First-principles data

clean Si(111)-2×2 with adatoms, reaction SiH3CH3(g) → SiH3* + CH3* (dissociative adsorption; SiH3 goes to the Si rest atom and CH3 to the Si adatom) at an adatom and the nearest rest atom (bare Si and bare Si), 1.54 nm² cell by r2SCAN+rVV10 → outward dipole moment of the cell at the transition state relative to the unreacted surface 0.33 e Å, q_Hirshfeld(reacting C) at the TS -0.19 e, change in the cell's outward dipole (with the products adsorbed, from the surface before the step) 0.27 e Å
(2×1)-reconstructed Si0.5Ge0.5(100) surface with each dimer atom terminated by one hydrogen atom, etch step (*Si)2(*SiH)Ge(OH) + H2O(g) + H2O(g) → (*Si)(*SiH)Ge(OH)2 + *SiH + H2O(g) (H2O breaking the Ge-Si back bond, with a second H2O as the proton's relay), at the Ge that starts bonded to O at 1.81, Si at 2.40, Si at 2.41 and Si at 2.46 Å, whose 2.41 Å bond breaks, 1.22 nm² cell by r2SCAN+rVV10 (remark: one random arrangement of the alloy) → outward dipole moment of the cell at the TS relative to the unreacted surface 0.22 e Å, Hirshfeld partial charge on the reacting silicon in the transition state -0.06 e, Hirshfeld partial charge on the reacting germanium in the transition state 0.28 e, change in perpendicular dipole moment per cell from the starting surface to the end of the step (positive towards the vacuum, any evolved gas removed) 0.01 e Å
a-SiO2 with a free-OH surface coverage of 1.4 groups/nm², etch step (*O)3SiF + HCl(g) → (*O)2SiClF + *OH (HCl breaking the Si-O back bond), at the Si that starts bonded to F at 1.58, O at 1.62, O at 1.64 and O at 1.66 Å, whose 1.66 Å bond breaks, 1.45 nm² cell by r2SCAN+rVV10 (remark: one patch of a glass that a learned potential made; one site of one small amorphous model; the surface is metastable, as it has a lower form) → outward supercell dipole with surface-bound products minus that of the starting surface 0.04 e Å
Ge(110):H (1 H per top Ge), etch step (*Ge)(*GeH)2GeH + HF(g) + NH3(g) → (*Ge)(*GeH)2GeF + H2(g) + NH3(g) (HF replacing H, with NH3 as the proton's relay), 1.36 nm² cell by r2SCAN+rVV10 → outward dipole moment of the cell at the TS relative to the unreacted surface 0.49 e Å, Hirshfeld partial charge on the reacting germanium in the transition state 0.17 e, Hirshfeld partial charge on the reacting fluorine in the transition state -0.26 e, Hirshfeld partial charge on the reacting nitrogen in the transition state -0.12 e, change in perpendicular dipole moment per cell from the starting surface to the end of the step (positive towards the vacuum, any evolved gas removed) -0.16 e Å